Calculated properties

With RPBE+D4, we obtain for interstitial N at the coincidence interface of B20 CoSi(001) with two sheets of graphene (interfacial area of 0.77 nm² per solute, 4:15 surface-cell matching, rotated 15°, strains of 0.8% and -3% applied to the graphene) (remark: not checked against measurements; an idealized interface, with no sites tried inside the graphene; the interface was relaxed in a higher electronic state) a minimum segregation energy over all sites, referenced to an interstitial site in bulk CoSi (negative = attractive) of -2.93 eV.